First-principles data

rev-vdW-DF2//r2SCAN+rVV10 run on methylated a-SiO₂ slab modeling SiOCH, bearing 2.8 Si-CH₃ groups and 1.4 OH groups per nm², reaction O-H* + HfI4 → O-HfI3* + HI, 1.45 nm² supercell (remark: not checked against measurements; one patch of a glass that a learned potential made; the slab may have a lower form) finished: ΔE_rxn (separated reactants → adsorbed products) = -0.71 eV, energy of the separated products relative to the separated reactants = -0.37 eV, reaction energy from the separated reactants to the separated products, with the surface annealed = -0.54 eV, energy of desorption of the volatile product = 0.34 eV
rev-vdW-DF2 run on reaction of adsorbed AlH₃F with adsorbed RuF₄ to form adsorbed RuHF₄ and AlH₂F on Ru(0001) (remark: this method puts whole depositions too far uphill) finished: reaction energy E_rxn, non-interacting separate adsorbates = 0.37 eV